DFT results

Task: estimate the DFT-r2SCAN result for Y2PdGe3 [Fmmm].
Answer: Y 4d orbital occupancy per atom 2.0, normalized first moment of the occupied Y 4d projected density of states about E_F -2.61 eV, Pd 4d orbital occupancy per atom 9.3, normalized first moment of the occupied Pd 4d projected density of states about E_F -3.87 eV, Ge 4s orbital occupancy per atom 1.3 and normalized first moment of the occupied Ge 4s projected density of states about E_F -9.49 eV

Task: estimate the r²SCAN+rVV10 result for SeTe2 [P63/mmc].
Answer: Te 5s orbital occupancy per atom 2.0, normalized first moment of the occupied Te 5s projected density of states about E_F -11.83 eV, Te 5p orbital occupancy per atom 3.8, normalized first moment of the occupied Te 5p projected density of states about E_F -3.90 eV, Se 4p orbital occupancy per atom 4.4 and normalized first moment of the occupied Se 4p projected density of states about E_F -2.81 eV

Task: estimate the DFT-r2SCAN result for FeLi4O12Po2Sb [P1].
Answer: Po 6p orbital occupancy per atom 1.4, barycentre of the filled part of the Po 6p band referenced to the valence band edge E_v -5.46 eV, O 2p orbital occupancy per atom 5.0 and barycentre of the filled part of the O 2p band referenced to the valence band edge E_v -2.74 eV

Task: estimate the DFT-r2SCAN result for CrMnPt6 [P-6m2].
Answer: Cr 3d orbital occupancy per atom 4.9, normalized first moment of the occupied Cr 3d projected density of states about E_F -2.04 eV, Mn 3d orbital occupancy per atom 5.5, normalized first moment of the occupied Mn 3d projected density of states about E_F -2.86 eV, Pt 5d orbital occupancy per atom 9.0 and normalized first moment of the occupied Pt 5d projected density of states about E_F -3.49 eV